Si2H6 adsorbed on Si-terminated NbSi2(10-12) by optB88-vdW//rev-vdW-DF2 (remark: the same calculation in rev-vdW-DF2 missed its lab check on binding energies; some starts fell apart, so it may be short-lived) => Gibbs free energy change on adsorption (harmonic) at 200 °C and 10 Pa 0.38 eV, Gibbs free energy change on adsorption (harmonic) at 300 °C and 10 Pa 0.63 eV, Gibbs free energy change on adsorption (harmonic) at 400 °C and 10 Pa 0.88 eV